Simulation summary

| formula | space group | system | functional | remark | E_surf (at mid-range chemical potentials) [J m-2] |
|---|---|---|---|---|---|
| TaSi₂(101̄0) surface | P6₄22 | outer planes as cut: Ta2/Si/Si2/Ta at depths of 0.0/0.8/1.4/2.1 Å | r²SCAN+rVV10//rev-vdW-DF2 | not checked against measurements | 3.59 |